| Crystal | Symmetry | System | Theory | Remark | Result |
|---|---|---|---|---|---|
| α-Al2O3 | - | point defect F(O), charge 0, spin 1/2, about C2 symmetry, nucleus: F with 2 Al at 1.78 Å, part of the defect, 2.5 Å from the atom with the most spin | HSE06 | this charge is never the stable one; in a test radical the isotropic part was over 25% off the all-electron value | principal ¹⁹F hyperfine value (smallest in size) 1975 MHz; principal ¹⁹F hyperfine value (middle in size) 1982 MHz; principal ¹⁹F hyperfine value (largest in size) 2363 MHz; core-polarization part of the isotropic ¹⁹F hyperfine coupling -43.8 MHz |
| polar o-phase (Pca21) HfO2 (110) film with 8 layers of metal ions and vacuum on both sides | - | polar axis along c, 1 HCl adsorbed on each surface per 36 Å² cell | r2SCAN+rVV10 | not checked against measurements | effective coordination number in cation layer 1 (counted from the surface, mean of both faces) 5.9; effective coordination number in cation layer 2 (counted from the surface, mean of both faces) 6.6; effective coordination number in cation layer 3 (counted from the surface, mean of both faces) 6.8; effective coordination number in cation layer 4 (counted from the surface, mean of both faces) 6.8 |
| wet-etch step in which HF and H3O⁺ in water jointly break the Y-O bond of the Y2O3 cluster model YCl2(H2O)-OY(OH)2(H2O) | - | pathway with the new ligand coordinating to the metal first, 3 additional explicit waters, preformed etchant complex at 1 mol/L | ωB97M-V/SMD//B3LYP-D4 | this method missed its lab check; the metal has fewer neighbors than in many solids, so may react far more easily than its film; the metal may hold too few waters; ωB97M-V's barriers on metals are below measured ones; forms with a further bridge, which can be much lower, were left out | gas-phase electronic part of the Gibbs energy barrier at 25 °C 20.5 kJ/mol; continuum solvation part of the Gibbs energy barrier at 25 °C 34.5 kJ/mol; zero-point part of the Gibbs energy barrier at 25 °C 0.4 kJ/mol; thermal enthalpy part of the Gibbs energy barrier at 25 °C -5.1 kJ/mol; entropic (-TΔS) part of the Gibbs energy barrier at 25 °C 10.8 kJ/mol |
| amorphous InGaZnO_x (In/Ga/Zn molar ratio 3/1/1) | - | Ga atom (bonded to 5 O at 1.84 to 2.13 Å), defect-free, melt-quenched sample 1 | r2SCAN | such values missed their lab check; a learned potential made the glass | quadrupole coupling C_Q of ⁷¹Ga -15.0 MHz; field-gradient asymmetry η 0.80 |
| non-crystalline SiBCN with 8 atom % H (represented by Si28B24N54C8H10) | - | one Ar atom, at the minimum-energy site of one simulation cell, centre 2.57 Å from the closest atom of the guest-free glass, closest contact Ar···H = 2.59 Å | r2SCAN on r2SCAN+rVV10 geometries | not checked against measurements; the glass is a bond-switching model | solution energy (from the free gas, negative if bound) 0.13 eV |
| amorphous InGaZnO_x (In/Ga/Zn molar ratio 1/3/6) | - | O atom (bonded to 1 Ga and 3 Zn at 1.85 to 2.11 Å), defect-free, melt-quenched sample 3 | r2SCAN | such values missed their lab check; a learned potential made the glass; the sign means little, as η is near 1 | quadrupole coupling C_Q of ¹⁷O -3.30 MHz; field-gradient asymmetry η 0.92 |
| electron-induced dipolar dissociation of gaseous SF2Br into F⁻ and SFBr⁺ | - | - | ωB97M-V//ωB97X-D3(BJ) | not checked against measurements | thermochemical threshold energy at 0 K 8.22 eV |
| Si2ON2 | Cmc2_1 | point defect F(N) | r2SCAN with HSE06 band edges | a charge may not be stable; the host's gap may be too narrow; the carriers probably lie mostly on the host's atoms | transition level above valence band (0/-1) 4.54 eV; transition level below conduction band (0/-1) 2.07 eV; transition level above valence band (-1/-2) 4.75 eV; transition level below conduction band (-1/-2) 1.86 eV |
| wurtzite AlN with Lu on 8.33% of the cation sites | - | (0001) film at +2% biaxial strain, one quasi-random Al44Lu4N48 cell | r2SCAN+rVV10 | not checked against measurements | lattice constant a 3.220 Å; lattice constant c 4.935 Å |
| Σ77 (645)[11-2] symmetric tilt grain boundary in CsCl-type IrAl | - | - | RPBE | not checked against measurements | grain boundary energy 1.466 J/m² |
| isolated Ru adatom on Ru(0001) with in-surface In at a concentration of 1/4 ML | - | - | r2SCAN+rVV10 | this method missed its lab check on metal adatoms; the slab's magnetism may be an artefact; the added element's arrangement is assumed | adsorption energy from the free atom (negative if bound) -5.018 eV |
| the reaction Al(CH3)3F* → Al(CH3)2F* + CH3* on Al-terminated RuAl(100) | - | - | optB88-vdW//rev-vdW-DF2 | the same calculation in rev-vdW-DF2 missed its lab check; the saddle has no imaginary mode on a rigid slab | activation barrier from the adsorbed reactant 0.06 eV |
| gaseous BCl2(SMe) | - | name: dichloro(methanethiolato)borane | ωB97M-V without VV10//ωB97X-D3(BJ) | - | dipole moment 2.19 D |
| SiGe:P (F-43m, N_P = 8.7×10²⁰ cm⁻³, 3.7% of Si sites) | - | ordered-alloy model without spin-orbit coupling, periodic arrangement of neutral dopant atoms, undoped bulk r2SCAN cell dimensions | HSE06 on r2SCAN geometries | not checked against measurements | shift of the valence band edge on doping (aligned at the host's cores) -0.059 eV; spectral weight kept by the valence band edge 98 %; share of the valence band edge on P 1.4 %; shift of the conduction band edge on doping (aligned at the host's cores) -0.074 eV; spectral weight kept by the conduction band edge 97 %; share of the conduction band edge on P 3.8 % |
| dissociative ionization of gaseous RuI(CO)4 by electron impact to give RuI(CO)3 + CO⁺ + 2 e⁻ | - | - | r2SCAN-D4//ωB97X-D3(BJ) | not checked against measurements | thermochemical threshold energy at 0 K 15.22 eV |
| B substituting for Si at the Σ11 (113)[1-10] symmetric tilt grain boundary in fluorite CoSi2 | - | 1.07 solute atoms per nm² | LAK + Landauer transport | the same calculation in r2SCAN missed its lab check on pure metals' clean boundaries; may not be converged | specific resistance added to the clean boundary's -0.2 fΩ m²; specific resistance 1.87 fΩ m²; mean electron reflection probability 59.7 %; Landauer conductance per area 0.3200 ×10¹⁵ S/m² |